Q: What does HLE16 give for lithium platinum oxide (Li2PtO3) (C2/m) (+1.5% uniaxial strain along [100])?
A: The average high-frequency dielectric constant is 5.272 and the polarization-averaged long-wavelength refractive index is 2.296.

Q: What does DFT-HSE06 give for scandium gallium phosphide (Sc2GaP) (Cmcm)?
A: The mean atomic volume is 19.5 Å³ per atom.

Task: estimate the MACE-MPA-0 (machine-learned potential) result for Pd2AsTe (P-6m2).
Answer: mean atomic volume 20.1 Å³ per atom

Task: estimate the BEEF-vdW result for strontium calcium gold arsenide (SrCaAuAs) (F-43m).
Answer: direction-averaged hole mass mh (harmonic mean) 0.162 m0, Voigt–Reuss–Hill shear modulus 23.14 GPa, polycrystalline Young's modulus (Hill) 58.66 GPa, C11 100.0 GPa and C12 13.02 GPa

Task: estimate the DFT-r2SCAN result for the Cu-In compound Cu2In (Cmcm) (+1% biaxial strain in the (001) plane).
Answer: lattice parameter a 8.893 Å, lattice parameter b 4.789 Å, c-axis length 4.264 Å, mass density 8.850 g/cc, mean nearest-neighbour distance 2.578 Å and shortest center-to-vertex distance in the In coordination polyhedron 2.710 Å

Task: estimate the HISS result for the Ti-Ga-Al compound TiGa2Al3 (P-4m2) (remark: without LO-TO splitting).
Answer: highest optical phonon frequency at Γ 347 cm-1

Task: estimate the DFT-PBEsol result for brownmillerite Ba2In2O5 (+2.4% uniaxial strain along [100], other dimensions held) (remark: without LO-TO splitting).
Answer: highest optical phonon frequency at Γ 619 cm-1

Q: What does PET-OMat-S+D3(BJ) (machine-learned potential) give for Sc2S2Se (R-3m)?
A: The lowest zone-centre optic mode frequency (negative when imaginary) is 86.83 cm-1.

Q: What does mBEEF give for Hg2Ge2P3Bi (C2)?
A: The mean atomic volume is 25.0 Å³ per atom.

Task: estimate the PET-MAD-S 1.6+D3(BJ) (machine-learned potential) result for sodium magnesium antimonide (NaMg4Sb3) (R-3m).
Answer: lowest zone-centre optic mode frequency (negative when imaginary) 57.69 cm-1, directionally averaged lattice thermal conductivity κL at room temperature 2.485 W/(m K), κL perpendicular to c at room temperature 3.125 W/(m K), κL,c(300 K) 1.204 W/(m K) and average lattice thermal conductivity of the isotopically pure crystal at room temperature 2.499 W/(m K)

Q: What does DFT-HSE06 give for CdZn2Se2Te (P3m1)?
A: The calculated minimum direct band gap is 0.739 eV and the direction-averaged hole mass mh (harmonic mean) is 0.288 m0.

Task: estimate the DFT-PBEsol result for potassium lanthanum iron oxide (KLa2FeO6) (R-3).
Answer: E_form -2.37 eV per atom